When the reaction [C4H9S]* + Ru(acac)2(CO)2 → [C4H9S]Ru(acac)2(CO)* + CO (Ru(acac)2(CO)2 = bis(acetylacetonato)dicarbonylruthenium) at a full inhibitor layer of butanethiol (bound by BuSH → C4H9S* + ½ H2; 5.7 per nm²), less one molecule per cell, on bare ruthenium(0001) (1.57 nm² cell, gas at 10 Pa) is calculated with transition-state theory on rev-vdW-DF2//r2SCAN+rVV10 (remark: not checked against measurements; from a constrained structure, not a true saddle; the final products' energy is unknown; with estimated vibrations), the log10 of the net rate per site in s⁻¹, ignoring competing reactions (150 °C) is -55.6, the log10 of the net rate per site in s⁻¹, ignoring competing reactions (250 °C) is -45.6 and the log10 of the net rate per site in s⁻¹, ignoring competing reactions (350 °C) is -38.8.